Formula  Case  Method  Remark  Result
HBr on Cl-functionalized α-cristobalite SiO2(101) (4.9 Cl per nm²)  molecularly adsorbed at 0.61 per nm²  ωB97M-V//r2SCAN+rVV10  not checked against measurements  adsorption energy (negative if bound) -0.20 eV
Ruddlesden-Popper Sr5Ti4O13 supercell (2 f.u.) in which Ba replaces 1 of the Sr atoms  stress-free, space group Amm2, the ideal Ruddlesden-Popper cell's axes a ≤ b  PBEsol on r2SCAN+rVV10 geometries  not checked against measurements; its symmetry isn't settled  mean Born effective charge of Sr along a 2.48 e; mean Born effective charge of Sr along b 2.48 e; mean Born effective charge of Sr along c 2.69 e; mean Born effective charge of Ba along a 2.78 e; mean Born effective charge of Ba along b 2.78 e; mean Born effective charge of Ba along c 2.47 e